Q: What does LDA give for a bilayer of MoSSe (S-Mo-Se from the bottom) on MoSSe (Se-Mo-S from the bottom) sliding from AbA BcB to AbA CaC stacking (under a vertical pressure of 2 GPa, sites lettered from the bottom, anions in capitals) (remark: not checked against measurements)?
A: The shear DW energy (FK model) is 1.416 eV/nm, the γDW (tensile, Frenkel-Kontorova) is 2.263 eV/nm and the tensile soliton width (Frenkel-Kontorova model) is 4.20 nm.

Task: estimate the LDA result for a bilayer of GaSe-type Ga2SSe (S-Ga-Ga-Se from the bottom) on GaSe-type Ga2SSe (Se-Ga-Ga-S from the bottom) sliding from AbbA BccB to AbbA CaaC stacking (sites lettered from the bottom, anions in capitals) (remark: not checked against measurements).
Answer: shear DW energy (FK model) 0.752 eV/nm, γDW (tensile, Frenkel-Kontorova) 1.218 eV/nm and tensile soliton width (Frenkel-Kontorova model) 6.52 nm

Q: What does optB86b-vdW give for a parallel-stacked MoSi2N4 bilayer on the sliding path from AbBcBbA BcCaCcB to AbBcBbA CaAbAaC stacking (at -4% biaxial strain, sites lettered from the bottom, anions in capitals) (remark: not checked against measurements)?
A: The shear DW energy (FK model) is 1.395 eV/nm, the γDW (tensile, Frenkel-Kontorova) is 2.432 eV/nm and the tensile soliton width (Frenkel-Kontorova model) is 14.81 nm.